First-principles data

According to PBEsol, Ge substituting for P (next to 4 N) in P4N6O (Pnnm) (1 in 16) has an energy of substitution of 3.40 eV.

According to PBEsol, Ag on the Zn site in CaCu2Zn2 (I4/mmm) (1/10 substitution) has an energy of substitution of 0.26 eV.

At the r2SCAN+SOC level, Zn on the Al site in PtPdAl (Pnma) (1/8 substitution) (remark: doubtful: it includes the strain energy of another functional's geometry) shows an energy of substitution of 1.14 eV.

According to PBEsol, Pb on the Al site in LaYAl2 (P4/mmm) (1/16 substitution) has an energy of substitution of -0.11 eV.

According to r2SCAN, Si on the Al site (site 2 of 3) in La2PtCu3Al4 (P-4m2) (1/16 substitution) has an energy of substitution of -0.20 eV.

At the r2SCAN+D3(BJ) level, I on the Te site (site 1 of 5) in Hf3ZrSe3Te5 (P3m1) (1/20 substitution) shows an energy of substitution of -0.34 eV.

According to PBEsol, Li on the Cu site (site 1 of 3) in Mg2HfCu9 (R-3m) (1/36 substitution) has an energy of substitution of 0.26 eV.

At the r2SCAN+rVV10 level, As on the Se site (site 2 of 3) in ordered PtSe1.2Te0.8 (P-1) (1/12 substitution) (remark: doubtful: it includes the strain energy of another functional's geometry) shows an energy of substitution of 0.17 eV.

At the HSE06 level, Cu substituting for Ga in CaRh3GaGe (P-6m2) (1 in 6) shows an energy of substitution of 2.16 eV.

According to optB88-vdW, Se on the As site in In4P2AsSb (I-4) (1/5 substitution) (remark: doubtful: it includes the strain energy of another functional's geometry) has an energy of substitution of -0.43 eV.

At the SevenNet-l3i5 (machine-learned potential) level, Si on the Al site (site 1 of 5) in ScAl5N6 (P3m1) (1/20 substitution) shows an energy of substitution of 0.56 eV.

According to PBEsol, Cl on the B site in NbB2 (P-3m1) (1/36 substitution) has an energy of substitution of 8.23 eV.

At the r2SCAN+SOC level, Cu on the Mo site in MoIr3 (P63/mmc) (1/6 substitution) shows an energy of substitution of 1.49 eV.

At the r2SCAN+SOC level, Bi on the Ti site in MAX-phase Ti2GaC (1/16 substitution) (remark: doubtful: it includes the strain energy of another functional's geometry) shows an energy of substitution of 5.71 eV.

At the r2SCAN level, Ir substituting for Co in Hf3Co2Cu3 (P31m) (1 in 6) shows an energy of substitution of -1.00 eV.

At the GAM level, As on the S site in ordered ZnS0.25Se0.75 (P-43m) (1/4 substitution) shows an energy of substitution of 2.27 eV.

According to PET-OMAD-S (machine-learned potential), Zn on the Ge site in V6IrGe (Pm-3) (1/4 substitution) has an energy of substitution of 1.56 eV.

According to HSE06, Fe on the Co site in Nb3Mo3CoAl (R3) (1/4 substitution) (remark: doubtful: it includes the strain energy of another functional's geometry) has an energy of substitution of 0.17 eV.

According to r2SCAN, I on the Te site (3-fold site) in RuFeTe4 (P2/m) (1/16 substitution) has an energy of substitution of 0.92 eV.

At the MS-B86bl level, W on the vanadium site in VNi2Ga (I4/mmm) (1/8 substitution) (remark: doubtful: it includes the strain energy of another functional's geometry) shows an energy of substitution of 1.13 eV.

According to PBEsol, Fe on the Ti site (site 2 of 2) in D024 TiPt3 (P63/mmc) (1/8 substitution) has an energy of substitution of 2.73 eV.

According to MACE-MPA-0 (machine-learned potential), Al on the B site in Pt3B (P6322) (1/6 substitution) has an energy of substitution of 0.26 eV.

According to r2SCAN, In on the Ag site (6-fold site) in Zr3Ag3S8 (R-3m) (1/6 substitution) has an energy of substitution of -2.57 eV.

At the optB88-vdW level, La substituting for Y (next to 6 Se) in Y4Se3S (Pm-3m) (1 in 16) (remark: doubtful: it includes the strain energy of another functional's geometry) shows an energy of substitution of -0.06 eV.

According to rVV10, N on the S site (site 1 of 3) in In5Ga3Se5S3 (P3m1) (1/9 substitution) has an energy of substitution of 2.77 eV.

At the r2SCAN level, Au on the Ag site in Ba3MgAg2 (P4/mmm) (1/8 substitution) shows an energy of substitution of -1.06 eV.

According to HSE06, Zr on the Te site in beta-TeO3 (1/8 substitution) (remark: doubtful: it includes the strain energy of another functional's geometry) has an energy of substitution of -2.72 eV.

According to HSE06, Ge substituting for Sb in YScSb2 (R-3m) (1 in 14) (remark: doubtful: it includes the strain energy of another functional's geometry) has an energy of substitution of 1.16 eV.

According to vdW-DF-C09, Sr substituting for Na in NaH3PNO3 (P63) (1 in 6) (remark: doubtful: it includes the strain energy of another functional's geometry) has an energy of substitution of 1.19 eV.

At the r2SCAN level, Pd substituting for Ge in A15 V3Ge (Pm-3n) (1 in 8) shows an energy of substitution of 0.92 eV.

At the r2SCAN+SOC level, Ca on the Pd site in CsCl-type PdIn (1/16 substitution) shows an energy of substitution of 1.17 eV.

According to PBEsol, Mn on the Ti site (next to 8 Rh and 4 Ti) in Ti3Rh2Au (P4/mmm) (1/12 substitution) has an energy of substitution of 0.96 eV.